Within HSEsol, orthorhombic Sc2AlInN4 (Pmm2, No. 25) (remark: doubtful: it includes the strain energy of another functional's geometry) is found to have a ΔE_mix vs. Pmmn ScInN2 and Pmmn ScAlN2 of 65.84 meV per atom.